{"compound": "NbSeBr3", "space_group": "P2/c", "system": "neutral vacant bromine site (site 3 of 3), calculated in a cell of 40 atoms", "method": "PBEsol+DMFT", "largest paramagnetic-state d-shell local moment at long times [μB]": 0.999, "largest unscreened (instantaneous) d-shell local moment [μB]": 1.752}
{"compound": "ZrCoCu2", "space_group": "I4/mmm", "system": "(100) surface, 5.4 Å film", "method": "DFT-LDA", "density of states within about 0.2 eV of the Fermi energy [states/eV per atom]": 1.103, "spin polarization near EF [%]": -53.05, "largest atomic spin magnetic moment [μB]": 0.953}
{"compound": "PuBr3-type neodymium tribromide", "system": "freestanding sheet, 2L", "method": "PET-OMat-S+D3(BJ) (machine-learned potential)", "cleavage energy [J m⁻²]": 0.3}
{"compound": "GaPtCoMn", "system": "(110) surface slab, t ≈ 8 Å, outermost Co atoms replaced with Fe", "method": "r2SCAN meta-GGA", "calculated Eg [eV]": 0.0}
{"compound": "Sr2LuBiO6", "space_group": "R-3", "system": "Sn substituting for Bi, 1 in 4", "method": "N12", "total spin magnetic moment of the cell [μB]": 1, "largest atomic spin magnetic moment [μB]": 0.105}
{"compound": "Ca8Sr3Ba3", "space_group": "P-1", "method": "DFT-LDA", "density of states within about 0.4 eV of the Fermi energy [states/eV per atom]": 1.402}
{"compound": "GaPt7Ca2Si3", "space_group": "I-4m2", "method": "HSE06 hybrid DFT", "density of states within about 0.4 eV of the Fermi energy [states/eV per atom]": 0.212}
{"compound": "InPd2Tm2", "space_group": "P4/mbm", "method": "DFT (PBEsol)", "calculated Eg [eV]": 0.0}
{"compound": "Zn3SeTe2", "space_group": "P63mc", "system": "(10-10) surface, 10.9 Å thick film", "method": "DFT (PBEsol)", "E_vac − E_CBM [eV]": 3.8}
{"compound": "Sc4P2SeS", "space_group": "C2/c", "method": "r2SCAN meta-GGA", "volume per atom [Å³/atom]": 19}
{"compound": "TaZr5Hf2N8", "space_group": "P1", "system": "substitutional carbon impurity at the nitrogen site (site 8 of 8), substitution level 1/16", "method": "HSE06 hybrid DFT", "energy of substitution [eV]": 1.8}
{"compound": "Y2GaSi2", "space_group": "P4/mbm", "method": "DFT-LDA", "density of states within about 0.4 eV of the Fermi energy [states/eV per atom]": 0.375}
{"compound": "CaH4SeO6", "space_group": "C2/c", "method": "r2SCAN meta-GGA", "length of lattice vector a [Å]": 6.537, "lattice constant b [Å]": 15.42, "c-axis lattice parameter [Å]": 5.808, "conventional-cell β [deg]": 116.5}
{"compound": "In3Hf5", "space_group": "P63/mcm", "system": "substitutional tantalum impurity at the hafnium site (8-fold site), substitution level 1/20", "method": "HSE06 hybrid DFT", "density of states within about 0.4 eV of the Fermi energy [states/eV per atom]": 0.576}
{"compound": "AgK2Fr3Sb2", "space_group": "R-3m", "method": "DFT (PBEsol)", "single-crystal elastic constant C33 [GPa]": 36.99, "single-crystal elastic constant C44 [GPa]": 5.89, "Voigt-Reuss-Hill Poisson ratio ν_VRH": 0.274, "aggregate compressional wave velocity VP [km s⁻¹]": 2.199, "polycrystalline shear wave velocity [km s⁻¹]": 1.227, "Debye temperature ΘD from the average sound velocity [K]": 117.7}
{"compound": "MoCuAl10", "space_group": "P-1", "system": "neutral Mo-on-Al antisite (next to 9 Al and 3 Mo), 36-atom cell", "method": "DFT (PBEsol)", "density of states within about 0.4 eV of the Fermi energy [states/eV per atom]": 0.512}
{"compound": "Ga2In3AsNSb3", "space_group": "P1", "method": "N12", "In3Ga2N2Sb3–In3Ga2As2Sb3 mixing energy (C2 endmembers as reference) [meV/atom]": 4.065}
{"compound": "Bi2PdSrO6", "space_group": "R3", "system": "substitutional silicon impurity at the bismuth site (site 2 of 2), substitution level 1/8", "method": "HSE06 hybrid DFT", "remark": "doubtful: it includes the strain energy of another functional's geometry", "energy of substitution [eV]": -2.2}
{"compound": "InAl3Ru4La2B2", "space_group": "I4mm", "method": "PET-MAD-S 1.6 (machine-learned potential)", "volume per atom [Å³/atom]": 17}
{"compound": "NbNa3S2Se2", "space_group": "Fmm2", "method": "r2SCAN meta-GGA", "calculated largest eigenvalue gap in the neighborhood of the Fermi level [eV]": 1.762, "calculated energy separation between the highest filled and lowest empty states [eV]": 1.762}
{"compound": "CaSc2Pt3", "space_group": "P4/mmm", "system": "(110) surface, 9.2 Å film", "method": "MS-B86bl", "work function [eV]": 3.2}
{"compound": "CaAs2", "space_group": "P21/m", "system": "(010) surface, 5.7 Å thick film", "method": "SCAN", "remark": "doubtful: the gap is so narrow that the bands may be crossed or inverted", "calculated Eg [eV]": 0.0}
{"compound": "GaIrBa2N", "space_group": "P4/mmm", "system": "substitutional bismuth impurity at the iridium site, substitution level 1/6", "method": "HSE06 hybrid DFT", "density of states within about 0.4 eV of the Fermi energy [states/eV per atom]": 0.534}
{"compound": "Y2FeC2", "space_group": "C2/m", "system": "(001) surface, 16.9 Å film", "method": "HSE06 hybrid DFT", "magnetic moment per atom [μB per atom]": 0.4}